DFT results

Calculations on a free-standing [111] NW (diameter 1.73 nm) of Nb (Im-3m) (37-atom repeat unit, axial transport at 300 K) with RPBE on rescaled r2SCAN geometries (remark: not checked against measurements; functionals differ widely on its moments; its moments gain little, and may vanish with more k-points; the k-mesh may miscount a channel) yield a conductance in the ballistic limit of 25.8 G₀, an area-normalized ballistic conductance of 0.839 ×10¹⁵ S/m², a (G_bal/A)/(G_bal/A)_bulk of 0.457 and a relative conductivity σ/σ_bulk (constant-τ approximation, same τ for both) of 0.268.

With optB88-vdW//rev-vdW-DF2, we obtain for the elementary step SiFI* → SiF* + I* on the Si-terminated (011) surface of MnP-type RhSi (axes b < a < c) (remark: not checked against measurements) a reaction energy at infinite separation of the adsorbed species of 0.08 eV.

Calculations on C absorbed interstitially just under the (111) surface of Pd (C in its lowest-energy position at 2.15–4.3 Å depth, 1.7 atoms nm⁻²) with r2SCAN+rVV10 on rescaled rev-vdW-DF2 geometries (remark: the same calculation in rev-vdW-DF2 missed its lab check on pure metals) yield an absorption energy (μ_C = E(CH4) − 2 E(H2), gas-phase references, exothermic negative) of 1.58 eV and a relative energy (on-surface carbon taken as zero) of -0.36 eV.

Calculations on the band of the symmetric Si-C stretch of CH3 bonded to Si (mixed with the bend of NH bonded to two Si; one mode per cell) at the reacting site after the step N-H* + SiMe3(NMe2) → N-SiMe3* + HNMe2 on α-cristobalite SiO2(101) at a coverage of 4.9 NH2 nm⁻² (1.6 nm² supercell) with rev-vdW-DF2 (remark: not checked against measurements; one of several forms of this termination; the product may have lower forms; less sure, as it couples to atoms that were held) yield an infrared intensity per cell for polarization perpendicular to the surface of 0.2 km/mol.

With harmonic transition-state theory on r2SCAN+rVV10//rev-vdW-DF2, we obtain for SiI3CH3* dissociation to SiI2CH3* + I* at the (111) surface of copper (remark: the same calculation in rev-vdW-DF2 missed its lab check on barriers) a base-10 logarithm of the forward reaction rate constant in s⁻¹ at 200 °C of 12.8, a base-10 logarithm of the forward reaction rate constant in s⁻¹ at 300 °C of 12.9, a base-10 logarithm of the forward reaction rate constant in s⁻¹ at 400 °C of 12.9, a 300 °C reverse rate constant per site at unit coverages, log10(k/s⁻¹) of 5.8 and a log10 γ at 300 °C, γ = reaction probability per gas-surface collision of 0.0.

With r2SCAN+rVV10, we obtain for a P4mm PbZr0.5Ti0.5O3(001) slab between two SrO-terminated SrRuO3(001) electrodes held at the same potential (17 cation planes thick, ending in (Zr,Ti)O2, ordered alloy, cubic perovskite SrRuO3 strained to fit the film, abrupt single-domain model, planes counted from the interface that the polarization points away from) (remark: not checked against measurements) a mean QTAIM charge of the cations in cation plane 13 of 2.47 e, a mean QTAIM charge of the cations in cation plane 14 of 1.41 e, a mean QTAIM charge of the cations in cation plane 15 of 2.47 e, a mean QTAIM charge of the cations in cation plane 16 of 1.40 e and a mean QTAIM charge of the cations in cation plane 17 of 2.44 e.

Calculations on polar orthorhombic (Pca21) HfO2 with Gd on 12.5% of the cation sites and Ta on 12.5% of the cation sites (stress-free, one quasi-random Hf24Gd4Ta4O64 cell, uniform polarization reversal with oxygen crossing the cation planes, through Pbcm) with r2SCAN+rVV10 yield a mean anion–cation relative displacement of 0.698 angstrom and an anion effective charge Z_eff averaged over its displacement of -2.03 e.

Calculations on an O atom (bonded to H and C, and to Zn of the surface; donating an H bond to O) of intact adsorbed EtOH on clean a-InGaZnO4 slab (0.86 nm⁻² coverage) with r2SCAN ΔSCF on r2SCAN+rVV10 geometries (remark: its lab check passed, but had no case like this; one small patch, and a learned potential made the glass) yield an O 1s BE (vs. E_vac of the adsorbate-free surface, one-point calibration to experiment) of 538.91 eV, a ΔEB(O 1s) relative to the substrate line of 2.87 eV, an initial-state term of ΔEB(O 1s) relative to the substrate line of 1.55 eV and a final-state term of ΔEB(O 1s) relative to the substrate peak of 1.32 eV.

Calculations on a single Sn adatom on bare Ti-terminated TiN(111) (unreacted adsorbed state) with RPBE (remark: the same calculation in r2SCAN+rVV10 missed its lab check; the program warned about an electronic state; the slab's magnetism may be an artefact) yield an adatom binding energy Eb, free-atom reference (positive = bound) of 3.84 eV.

Calculations on an O atom (bonded to 1 In, 1 Ga and 1 Zn; to 1 In, 1 Ga and 2 Zn without the defect; 2.84 Å from the defect) at an O vacancy (charge +2; the missing O was bonded to 1 In, 1 Ga and 1 Zn; nearest metals Zn at 2.3 Å, Ga at 2.7 Å, In at 3.0 Å, In at 3.1 Å and Ga at 3.4 Å) in amorphous In-Ga-Zn-O (In:Ga:Zn = 2:1:2) with r²SCAN (remark: such values missed their lab check; a learned potential made the glass) yield a ¹⁷O quadrupolar coupling constant C_Q of -4.85 MHz and a quadrupolar asymmetry parameter ηQ of 0.84.

With r2SCAN+rVV10, we obtain for a polar o-phase (Pca21) HfO2 (001) film with 2 layers of metal ions and vacuum on both sides (polarization along c, per 26 Å² cell: 2 H2O on each side, 1 H⁺ removed from the positive side and added to the negative side) (remark: not checked against measurements; sensitive to the arrangement of H) a vacuum level of the positively polarized surface relative to the negatively polarized surface of -0.15 eV.

Calculations on a Si atom (bonded to 4 O at 1.58 to 1.64 Å; 5.3 Å into the amorphous SiO2 from the interface) in a stack of amorphous SiO2 with an amorphous Hf0.5Zr0.5O2 overlayer with r2SCAN ΔSCF on HSE06 geometries (remark: atoms' shifts narrowly missed their lab check; one small model of the interface; the frozen core made Si's shifts 12% too large in test molecules) yield a Si 2p core-level shift with respect to the mean binding energy in the a-SiO2 interior of 0.00 eV.

Calculations on the reaction Ru(cymene)(chd) → Ru(cymene)* + chd (with one of the surface's OH pulled off it and onto the Ru in the product's settled form; Ru(cymene)(chd) = (1,3-cyclohexadiene)(p-cymene)ruthenium) on Cu2O(100) with 5.6 bridging OH/nm² (model of native copper oxide) (1.43 nm² surface unit cell) with rev-vdW-DF2//r2SCAN+rVV10 (remark: r2SCAN+rVV10 missed its lab check on barriers; a higher saddle may lie on the way; a lower path may exist; the saddle may be that of another motion) yield a transition-state energy relative to the separated reactants of 1.46 eV.

Calculations on an O atom (bonded to 2 In, 1 Ga and 1 Zn at 1.94 to 2.35 Å) in amorphous In-Ga-Zn-O (In:Ga:Zn = 2:1:1) (defect-free, melt-quenched sample 5) with r²SCAN (remark: such values missed their lab check; a learned potential made the glass) yield a ¹⁷O quadrupolar coupling constant C_Q of -3.98 MHz and a quadrupolar asymmetry parameter ηQ of 0.32.

Calculations on the reaction Hf-O + H2O → Hf-OH + H-O of one molecule with one Hf-O bond in HfSiO4 in the amorphous state (minimum over the sampled bonds of this type) with r2SCAN on r2SCAN+rVV10 geometries (remark: the same calculation in r2SCAN+rVV10 missed its lab check on reaction energies; a learned potential made the glass; the search is unsure in glasses with a metal; the attacked bond doesn't fully break) yield a reaction energy ΔE referenced to the isolated molecule and the bare glass, negative if favorable of -1.53 eV.

Calculations on the reaction N-H* + HfCp(NMe2)3 → N-Hf(C5H5)(NMe2)2* + HNMe2 (HfCp(NMe2)3 = (cyclopentadienyl)tris(dimethylamido)hafnium) at a full inhibitor layer of 2,2,6,6-tetramethyl-3,5-heptanedione (enol) (bound by Hthd + NH2* → C11H19O2* + NH3; 1.7 per nm²), less one molecule per cell, on amorphous Si3N4 with 4.3×10¹⁴ cm⁻² NH2 and 4.3×10¹⁴ cm⁻² NH (1.16 nm² supercell, gas pressure 10 Pa) with transition-state theory on optB88-vdW//r2SCAN+rVV10 (remark: not checked against measurements; its edge-sharing tetrahedra may be unusually reactive; one patch of a glass that a learned potential made; the reference layer relaxed to a lower form; the slab has a lower form; with estimated vibrations) yield a log10(r_net / s⁻¹) per site at 150 °C, competing reactions neglected of -2.8, a log10(r_net / s⁻¹) per site at 250 °C, competing reactions neglected of -3.2 and a log10(r_net / s⁻¹) per site at 350 °C, competing reactions neglected of -3.4.

With HSE, we obtain for La substituting for Hf in a stack of monoclinic HfO2(010) sandwiched between W(110) electrodes with 5.6 extra O atoms/nm² (within the monoclinic HfO2 layer, d = 10.6 Å from the electrode's outermost plane, interface 2, 7 O neighbours, 9.4×10¹³ cm^-2) (remark: one site in one model; includes a wider rearrangement of the stack; a hybrid's energy for a metal is a doubtful reference; not checked against measurements) a formation energy at the electrode Fermi level, referenced to dhcp La and hcp Hf of 1.21 eV.

Calculations on an isolated pair of neutral V and Hg atoms (lowest electronic state found, relative to the separate atoms) with scalar-relativistic ωB97M-V (remark: not checked against measurements) yield a V(r = 2.2 Å) of 1.351 eV, a V(r = 2.4 Å) of 0.417 eV and a V(r = 2.6 Å) of 0.043 eV.

Calculations on the gas-phase reaction Ru(iPr-amd)2(CO)2 + NH3 → Ru(NH2)(iPr-amd)(CO)2 + HiPr-amd (iPr-amd: N,N'-diisopropylacetamidinato) with ωB97M-V//PBE0-D3(BJ) (remark: not checked against measurements) yield a reaction enthalpy ΔHr at T = 298 K of 141.7 kJ/mol, a Gibbs free energy of reaction at 298 K and 1 bar of 118 kJ/mol, a Gibbs free energy of reaction at 500 K and 1 bar of 100 kJ/mol and a Gibbs free energy of reaction at 700 K and 1 bar of 83 kJ/mol.

Calculations on the reaction 2 Co(tmeda)Cl2(g) + SiHCl3(g) + 3 H2(g) → Co2Si(s) + 2 tmeda(g) + 7 HCl(g) (tmeda: tetramethylethylenediamine) with r2SCAN+rVV10//rev-vdW-DF2 (remark: this method missed its lab check, putting depositions too far uphill) yield a ΔEel for the reaction of 4.26 eV, a Gibbs free energy of reaction at 200 °C and 1 bar partial pressure of each gas of 2.06 eV, a Gibbs free energy of reaction at 300 °C and 1 bar partial pressure of each gas of 1.64 eV and a Gibbs free energy of reaction at 400 °C and 1 bar partial pressure of each gas of 1.22 eV.

Calculations on F⁻-mediated splitting of SiH3-SnH3 (SiGeSn model cluster) at its Si–Sn bond under aqueous conditions (3 additional explicit water molecules, 1 M etchant, associative mechanism) with ωB97M-V/C-PCM//B3LYP-D4 (remark: this method missed its lab check) yield a relative free energy of the product complex (PC) at 25 °C, with the sum of the isolated reactants set to zero of -14.7 kJ/mol.

Calculations on La:HfO2, monoclinic P21/c, with La on 6.25% of cation sites, compensating V_O on 1.56% and uncompensated V_O on 1.56% of O sites (cell and ions relaxed to zero stress, single Hf30La2O62 SQS cell) with r²SCAN (remark: not checked against measurements) yield a shortest pseudocubic lattice parameter of 5.127 angstrom, a bpc (apc ≤ bpc ≤ cpc) of 5.216 angstrom and a longest cell edge in the pseudocubic setting of 5.305 angstrom.

With r²SCAN, we obtain for a Mo interstitial defect in gallium nitride GaN (remark: the spin is unsure; a lower state may be missing) a Mo site-projected magnetic moment inside the PAW augmentation sphere, defect charge +1 of 0.80 μB.

Calculations on Cu in place of one Ni atom 4.0 Å below the Ni/Si-terminated NiSi(111) surface (axes b < a < c) with rev-vdW-DF2 yield a Cu height above the topmost atoms of the clean surface of -3.95 angstrom, a distance of Cu from the ideal lattice position of 0.04 angstrom, a shortest Cu–Si distance of 2.33 angstrom, a shortest Cu–Ni distance of 2.63 angstrom, a q_Bader(Cu) of -0.26 e and a max. host atom displacement of 0.07 angstrom.

Calculations on Cu at the Σ19 (116)[1-10] symmetric tilt grain boundary in bcc Mo (one solute atom per 0.61 nm²) with r²SCAN (remark: not checked against measurements) yield a surface binding energy of the solute relative to a substitutional site in bulk Mo, negative for binding, at the most stable site on either fracture surface of -1.82 eV.

Calculations on a defect pair of a F-on-O substitution and a H interstitial defect in wurtzite BeO (energetically preferred configuration in each charge state) with DD-r2SCAN (remark: not checked against measurements) yield a transition level (0/2−) above Ev of 9.98 eV, a pressure derivative of the (0/-2) level position above the valence-band maximum of 23 meV/GPa and a pressure dependence of the (0/-2) level depth below EC, d(EC − ET)/dP of 28 meV/GPa.

With r2SCAN-D4//ωB97X-D3(BJ), we obtain for the gas-phase dissociative ionization e⁻ + SiCl3(dmp) → SiCl2(dmp)⁺ + Cl + 2 e⁻ (dmp: 3-dimethylaminopropyl) (remark: not checked against measurements) a thermochemical threshold at 0 K of 9.09 eV.

With rev-vdW-DF2//r2SCAN+rVV10, we obtain for BuOH adsorbed on diamond(100)-(2×1), with one H on each dimer atom (molecular adsorbate, areal density 0.99 nm⁻²) (remark: not checked against measurements) an Ead (negative values indicate attraction to the surface) of -0.35 eV.

Calculations on CH3F adspecies on the Al termination of CuAl2(001) (theta phase) with rev-vdW-DF2 (remark: this method missed its lab check on binding energies) yield an adsorption Gibbs free energy ΔG_ads(T, p) at T = 200 °C and p = 10 Pa, harmonic approximation of 0.77 eV, an adsorption Gibbs free energy ΔG_ads(T, p) at T = 300 °C and p = 10 Pa, harmonic approximation of 0.96 eV and an adsorption Gibbs free energy ΔG_ads(T, p) at T = 400 °C and p = 10 Pa, harmonic approximation of 1.15 eV.

With r2SCAN+rVV10, we obtain for pseudomorphic Pd on Ti(0001) (2 monolayers) (remark: the slab's magnetism may be an artefact) a WF of 5.44 eV, a shortest distance between the first layer and substrate Ti atoms of 2.61 angstrom, a surface-layer spin moment per atom, magnitude, from Hirshfeld analysis of 0.00 μB and a top-layer d-band centroid relative to the Fermi energy of -1.43 eV.

Calculations on the reaction Ru(tmm)* → Ru* + tmm* on Ru/Si-terminated CsCl-type RuSi(110) (tmm: trimethylenemethane) with harmonic transition-state theory on r2SCAN+rVV10//rev-vdW-DF2 (remark: the same calculation in rev-vdW-DF2 missed its lab check on barriers) yield a base-10 logarithm of the forward reaction rate constant in s⁻¹ at 200 °C of -7.9, a base-10 logarithm of the forward reaction rate constant in s⁻¹ at 300 °C of -4.3, a base-10 logarithm of the forward reaction rate constant in s⁻¹ at 400 °C of -1.7 and a 300 °C reverse rate constant per site at unit coverages, log10(k/s⁻¹) of 2.4.

Calculations on P on O's site in anatase TiO2 (I41/amd) with r2SCAN with HSE06 band edges (remark: a charge may not be stable; the host's gap is unsure; this method missed its lab check) yield a transition level (5+/−) above Ev of 3.40 eV and a transition level (5+/−) below Ec of 0.23 eV.